Calculated properties

InGaZnO4 in the amorphous state, O atom (bonded to 2 In and 1 Ga; 3.31 Å from the defect) at an O vacancy (charge +2; the missing O was bonded to 1 In and 2 Ga; nearest metals Ga at 1.9 Å, Ga at 2.2 Å, In at 2.3 Å, Zn at 2.8 Å and Zn at 2.9 Å); r2SCAN meta-GGA (remark: not checked against measurements; a learned potential made the glass; without the cell's charged background, about 0.2 eV higher per unit of positive charge; with the core hole its sign may differ); initial-state O 1s core-level binding energy shift relative to the O average in the defect-free film: 0.20 eV; initial-state oxygen 1s core-electron binding energy minus that of the same atom without the defect: 0.78 eV